Computed values

crystal  symmetry  method  result
ZrRhPd2  P4/mmm  r2SCAN  σ_abs/V for a small spherical nanoparticle in water at λ = 400–700 nm 6.8 μm²/μm³; σ_abs/V for a small spherical nanoparticle in water at λ = 700–1350 nm 4.0 μm²/μm³
Ba2SnTe3  P-3m1  r²SCAN+rVV10 shifted to the HSE06 gap  refractive index n (λ → ∞) 2.88; optical permittivity ε_opt 8.32; optical constant n at 589 nm 3.45; Δn(λ → ∞) 0.119; Δn at 589 nm 0.220; direct absorption edge (α = 1 μm⁻¹) 2.20 eV
Ra2SrRuO6  Fm-3m  r2SCAN  interband imaginary permittivity ε″ at 3 eV 6.0; interband imaginary permittivity ε″ at 5 eV 0.04
olivine-type Ca2SiS4  -  r2SCAN  per-atom electron population of the occupied Si(3p) states 2.2; per-atom electron population of the occupied S(3p) states 5.1; VBM-referenced center of mass of the occupied S 3p partial DOS -1.61 eV